Computed values

1. Cu7 In1 (space group Fm-3m), Va_{In}^0, 32-atom cell, In-rich: HSE06 hybrid DFT (remark: doubtful: it includes the strain energy of another functional's geometry) E_f 0.99 eV
2. ordered Mg0.2Zn0.8Sc (space group P4/mmm), Ti_{Sc} (site 3 of 3), 1 in 20: r2SCAN meta-GGA substitution energy 0.50 eV
3. Ba1 In2 Ir1 Pd1(100) slab (space group P4/nmm), 9.3 Å film: DFT (PBEsol) surface energy 0.85 J m-2
4. Pd1 Zn2 Zr3 (space group P4/mmm), Zr_{Zn}^0, 24-atom cell: DFT (PBEsol) mean density of states in a window of roughly ±0.4 eV centred on E_F 0.822 states/eV per atom
5. Co3 Nb1 (space group Fmmm): r2SCAN meta-GGA mean density of states in a window of roughly ±0.4 eV centred on E_F 0.889 states/eV per atom, spin polarization around the Fermi energy -62.63 %, highest spin moment of any atom 1.269 Bohr magnetons
6. Ba2NiO4 (space group I4/mmm), (001) surface, 6.4 Å film: DFT (PBEsol) mean density of states in a window of roughly ±0.2 eV centred on E_F 0.896 states/eV per atom
7. Al1 Nb2 Ta1 (space group P4/mmm): DFT (PBEsol) incompressibility 175 GPa
8. Al3B2As5 (space group Cm): vdW-DF-cx calculated widest gap in the density of states around E_F 0.820 eV, calculated E_gap (HOMO-LUMO) 0.820 eV
9. ordered Cd0.2Hg0.4Zn0.4Se(100) slab (space group I-4m2), 8.3 Å film: HSE06 hybrid DFT conduction band minimum below the vacuum level 4.21 eV
10. zirconium monochloride (ZrCl) (space group P-3m1), 2D form, 3 layers: mTASK calculated band-gap energy 0.00 eV
11. Au3 Ca2 In2 Pd1 (space group P3m1), Ba_{Ca} (14-fold site), 1 in 8: MS-B86bl (remark: doubtful: it includes the strain energy of another functional's geometry) substitution energy 0.79 eV
12. ordered In0.2Ga0.4Al0.4P (space group I-4m2): GFN1-xTB (tight binding) Hill shear modulus 35.63 GPa, Hill-averaged Young's modulus 91.66 GPa, stiffness matrix element C11 124.7 GPa, stiffness matrix element C12 33.75 GPa, stiffness matrix element C13 55.91 GPa, stiffness matrix element C33 102.3 GPa
13. B4 Nb1 Ti2(010) slab (space group Immm), 8.1 Å film: HSE12+SOC (remark: doubtful: it includes the strain energy of another functional's geometry) surface energy 4.14 J m-2
14. 1T-vanadium(II) bromide, 2D form, 2 layers: rVV10 (remark: not the ground state) net spin moment 1.00 μB/atom
15. Na1 S3 Tl1 (space group Cm), Va_{Na}^0, 30-atom cell, from the pure elements: DFT (PBEsol) E_f 2.30 eV
16. Mg3 Pb5 S7 Se1 (space group Cm), Te_{S} (site 7 of 7), 1 in 21: HSE06 hybrid DFT calculated widest gap in the density of states around E_F 0.391 eV, calculated E_gap (HOMO-LUMO) 0.391 eV